Benchmark for Sr2Ge2Se5 (P21/c)

Density: calculated: r²SCAN+rVV10 4.98 g/cm³; DFT-r2SCAN 4.86 g/cm³ | expt.: 4.992 g/cm³ (monoclinic, calculated from lattice parameters)